Simulation summary

crystal & symmetry & system & theory & remark & result \\
\hline
HfZr2TaC2N2 & Cmmm & (021) surface & DFT-r2SCAN & - & work function 2.75 eV \\
iron rhenium oxide (FeReO$_5$) & Cc, No. 9 & (100) surface & r2SCAN+U+rVV10 & perhaps lowered by a distortion & surface energy 0.43 J m⁻² \\
Li$_2$MgHfZrN$_4$ & P3m1, No. 156 & - & DFT-HSE06 & - & calculated VBM–CBM gap 1.14 eV \\
Ta2OsIr4Pd & P4/mmm & - & DFT-r2SCAN & - & bulk elastic modulus 330 GPa \\
nickel titanium tantalum oxide (Ni$_8$Ti$_7$TaO$_{24}$) & R3, No. 146 & double counting: following, kelvin: 600 & r2SCAN+DMFT at 600 K & with mostly assumed scattering & electronic thermal conductivity κ$_e$ in the paramagnetic state at 600 K from DMFT 0.4 W/mK \\
SiC & P4$_2$/mnm, No. 136 & - & the study of doping limits (r2SCAN, against HSE06's band edges) & - & p-type doping limit above the VBM -0.71 eV; n-type doping limit (E$_{CBM}$ − E$_F$) -1.12 eV \\
barium neodymium osmium silicide (BaNd$_4$Os$_5$Si$_{15}$) & I4, No. 79 & - & DFT-r2SCAN & - & density ρ 7.59 g/cm³; formation energy with respect to competing phases 66 meV/atom; N(E$_F$) 0.32 per eV per atom \\
CaCdGe$_2$N$_4$ & I-4, No. 82 & - & DFT-r2SCAN & - & formation energy from the elements -0.41 eV atom⁻¹ \\